Relaxed structures from a DFT study of Al on Si's site next to B on Si's site in Si2N2O (Cmc21)

They can include metastable forms, forms that only their symmetry keeps from distorting, and reference structures, such as a clean host or a free molecule. Many lattices were held, and may come from another functional. Learned potentials proposed many of the starting structures, and made any amorphous part.

A supercell with the defect (1 Al, 1 B, 64 N, 32 O and 62 Si atoms, charge +1, net moment 3 μB), relaxed in HSE06:
160
Lattice="4.4423 8.2515 -9.7118 -4.4423 -8.2515 -9.7118 -13.327 -2.7505 0" pbc="T T T"
N -1.985 -0.638 -18.637
Si -11.75 -3.581 -16.997
Si -10.452 -0.824 -16.987
Si -7.311 -0.818 -16.999
Si -1.576 -0.823 -16.974
O -13.329 -3.895 -16.764
O -8.879 -1.127 -16.725
N -11.372 -2.074 -16.241
N -6.397 -2.072 -16.236
N -2.504 -2.062 -16.227
N -6.906 0.683 -16.244
N -1.932 0.702 -16.237
Si -10.499 -4.692 -14.568
Si -7.336 -4.618 -14.631
Si -11.744 -1.917 -14.568
Si -6.021 -1.91 -14.57
Si -2.873 -1.925 -14.555
Si -10.46 0.839 -14.571
Si -7.308 0.839 -14.577
Si -1.561 0.833 -14.554
O -8.882 1.16 -14.352
O -8.898 -4.443 -14.314
O -4.452 -1.623 -14.307
O 0.009 1.147 -14.322
N -10.902 -6.178 -13.82
N -11.369 -3.422 -13.811
N -6.423 -3.438 -13.787
N -2.513 -3.437 -13.804
N -10.831 -0.668 -13.813
N -6.946 -0.678 -13.816
N -1.951 -0.68 -13.811
N -6.379 2.067 -13.811
N -2.487 2.07 -13.805
Al -7.368 -6.389 -12.053
Si -10.528 -6.348 -12.15
Si -11.749 -3.58 -12.135
Si -2.872 -3.589 -12.132
Si -6.006 -3.524 -12.112
Si -10.467 -0.816 -12.14
Si -7.328 -0.8 -12.144
Si -1.57 -0.837 -12.138
Si -6 1.922 -12.138
Si -2.859 1.92 -12.133
Si -1.573 4.687 -12.138
Si 1.572 4.684 -12.135
O -8.997 -6.753 -11.939
O -13.325 -3.918 -11.905
O -4.462 -3.932 -11.89
O -8.892 -1.137 -11.898
O -4.43 1.587 -11.895
O 0 4.374 -11.891
N -15.276 -7.577 -11.375
N -11.486 -7.564 -11.397
N -10.808 -4.814 -11.396
N -11.38 -2.066 -11.39
N -2.522 -2.072 -11.388
N -6.407 -2.046 -11.387
N -10.834 0.692 -11.383
N -6.94 0.692 -11.385
N -1.927 0.678 -11.387
N -6.357 3.434 -11.383
N -2.491 3.435 -11.39
N 1.95 6.194 -11.376
N -6.912 -4.755 -11.209
Si -16.167 -10.178 -9.693
Si -14.895 -7.42 -9.702
Si -11.774 -7.406 -9.715
Si -5.931 -7.448 -9.709
Si -10.328 -4.689 -9.745
B -7.298 -4.613 -9.671
Si -6.067 -1.977 -9.698
Si -11.714 -1.942 -9.711
Si -2.905 -1.938 -9.714
Si -10.458 0.843 -9.711
Si -7.314 0.818 -9.711
Si -1.554 0.809 -9.717
Si -5.998 3.564 -9.708
Si -2.855 3.581 -9.72
Si 1.561 6.349 -9.709
Si -1.583 6.35 -9.726
O -8.719 -4.49 -9.563
O -4.488 -1.672 -9.461
O -8.883 1.155 -9.469
O -4.427 3.881 -9.451
O -0.009 6.671 -9.474
O -13.336 -7.072 -9.427
O -4.406 -7.079 -9.353
O 0.027 1.054 -9.444
N -15.24 -8.938 -8.955
N -11.392 -8.92 -8.959
N -10.811 -6.176 -8.984
N -6.849 -6.054 -8.986
N -6.473 -3.517 -8.977
N -11.235 -3.429 -8.962
N -2.511 -3.439 -8.959
N -10.842 -0.663 -8.958
N -6.965 -0.707 -8.963
N -1.987 -0.689 -8.968
N -6.377 2.053 -8.958
N -2.458 2.073 -8.967
N -6.926 4.808 -8.957
N -1.943 4.837 -8.975
N 1.955 4.847 -8.952
Si -10.447 -6.332 -7.317
Si -7.295 -6.302 -7.252
Si -11.708 -3.59 -7.313
Si -6.047 -3.584 -7.305
Si -2.886 -3.581 -7.288
Si -1.558 -0.853 -7.316
Si -10.47 -0.821 -7.288
Si -7.329 -0.832 -7.288
Si -6.008 1.913 -7.285
Si -2.858 1.922 -7.309
Si -1.567 4.692 -7.312
Si 1.57 4.683 -7.284
O -8.855 -6.672 -7.166
O -13.298 -3.901 -7.118
O -4.466 -3.884 -7.068
O -8.901 -1.136 -7.033
O -4.427 1.601 -7.038
O -0.005 4.364 -7.049
N -1.93 0.67 -6.552
N -2.504 3.45 -6.565
N -15.296 -7.571 -6.526
N -10.803 -4.833 -6.533
N -6.936 -4.819 -6.508
N -11.378 -2.078 -6.534
N -6.411 -2.079 -6.542
N -2.481 -2.074 -6.529
N -10.858 0.68 -6.527
N -6.936 0.673 -6.537
N -6.389 3.424 -6.534
Si -10.443 -4.68 -4.858
Si -11.73 -1.933 -4.862
Si -6.029 -1.919 -4.868
Si -2.883 -1.922 -4.864
Si -10.481 0.823 -4.858
Si -7.341 0.817 -4.871
Si -1.521 0.777 -4.904
Si -7.301 -4.669 -4.834
O -8.875 -4.359 -4.607
O -4.453 -1.588 -4.643
O -8.911 1.139 -4.636
O 0.012 1.147 -4.605
N -2.417 2.11 -4.151
N -11.361 -3.433 -4.104
N -6.381 -3.424 -4.099
N -2.492 -3.415 -4.096
N -10.851 -0.679 -4.094
N -6.963 -0.686 -4.11
N -1.974 -0.658 -4.091
Si -11.739 -3.595 -2.431
Si -10.479 -0.839 -2.423
Si -7.352 -0.833 -2.437
Si -1.537 -0.844 -2.417
O -13.302 -3.987 -2.245
O -8.916 -1.202 -2.197
N -11.422 -2.073 -1.667
N -6.4 -2.055 -1.681
N -1.812 0.652 -1.632
